Calculated properties

Crystal; Symmetry; Case; Functional; Result; measured
NaCuF3; P-1; -; r2SCAN meta-GGA; volume 11.7 Å³/atom; -
Pb4MnS5; Pmmn; -; r2SCAN meta-GGA; net moment 0.00 μB/atom; -
orthorhombic FeV2SbO8; Immm; -; r2SCAN+U; energy of formation -2.08 eV/atom; -
tetragonal Cd2TeSe; I-42d; -; r2SCAN meta-GGA; "density 5.60 g/cm³; energy above competing phases 8 meV/atom"; -
rhombohedral CsHg3SbO6; R-3; -; r2SCAN+rVV10; volume 22.4 Å³/atom; -
orthorhombic PrPt2Al5; Immm; -; r2SCAN meta-GGA; energy of formation -0.95 eV/atom; -
filled skutterudite ThFe4P12; -; gap: HSE06, wavelength: 589, thickness: 500; r2SCAN with independent particles and HSE06's gap; electronic permittivity by independent particles 17.48; -
FeF5; Cmcm; -; r2SCAN+U; calculated band gap 1.46 eV; -
monoclinic Fe(OH)2F; Cc; -; HSE06 hybrid DFT; calculated band gap 4.06 eV; -
rhombohedral MnB4O7; R-3; -; r2SCAN+U; volume 9.5 Å³/atom; -
Cu2SnBr6; P-1; -; HSE06 hybrid DFT; calculated least direct gap 1.18 eV; -
orthorhombic CoO(OH); Pca21; -; r2SCAN+rVV10; "density 5.64 g/cm³; cohesive energy 4.54 eV/atom"; CoO(OH) (R-3m): density 4.6 g/cm³
Ni6AlSi; P4/mmm; -; r2SCAN meta-GGA; energy of formation -0.43 eV/atom; -
Na3NiO4; Pmn21; -; r2SCAN+U; net moment 0.00 μB/atom; -
ScTcSi; Pnma; -; r2SCAN meta-GGA; calculated band gap 0.00 eV; -
3R-WS2; R3m; -; r2SCAN+D4; "density 7.53 g/cm³; energy above competing phases -920 meV/atom"; density 7.73 g/cm³ (3R)
quartz-type GeO2; -; -; DFT (PBE); calculated least direct gap 3.29 eV; band gap 6.6 eV (hexagonal, quartz type)
Han purple (BaCuSi2O6); I4/mmm; -; r2SCAN+rVV10; energy of formation -2.73 eV/atom; -
rhombohedral Li2Co3FeO8; R-3m; -; r2SCAN meta-GGA; calculated band gap 0.00 eV; -
rhombohedral MgHgO2; R-3m; -; DD-r2SCANH with spin-orbit coupling; calculated band gap 3.79 eV; -
GdCoGa; Pnma; -; r2SCAN meta-GGA; "spin polarisation of a current along its best direction 0.0 %; largest altermagnetic splitting 0.00 eV; mean altermagnetic splitting 0.000 eV; lead of the best altermagnetic order over the best other -31.1 meV per magnetic atom"; -
Li5AlO4; Pmmn; -; DFT (PBE); net moment 0.00 μB/atom; -
TlBiSe2; R-3m; gap: HSE06, wavelength: 589, thickness: 500; r2SCAN+rVV10 with independent particles and HSE06's gap, at long wavelengths; "long-wave refractive index by independent particles 4.08; long-wave birefringence by independent particles 0.087"; -
hexagonal Mn5Ge3; P63/mcm; -; r2SCAN meta-GGA; "density 7.30 g/cm³; cohesive energy 3.67 eV/atom; states at Fermi level 0.412 per eV per atom"; -